Simulation summary

Task: estimate the r²SCAN+SOC result for W3TiV2C6 [P3m1].
Answer: D(E) averaged from about 0.4 eV below to about 0.4 eV above E_F 0.474 states/eV per atom

Task: estimate the GGA-PBEsol result for B₃P₂Bi [P3m1, trigonal] (on the lattice of B3P2Sb).
Answer: D(E) averaged from about 0.4 eV below to about 0.4 eV above E_F 0.096 states/eV per atom

Task: estimate the HISS result for AgSn₂ [I4/mcm, tetragonal].
Answer: D(E) averaged from about 0.4 eV below to about 0.4 eV above E_F 0.367 states/eV per atom

Q: What does WC give for AgAu₄Sn [F4̄3m, cubic]?
A: The D(E) averaged from about 0.4 eV below to about 0.4 eV above E_F is 0.468 states/eV per atom.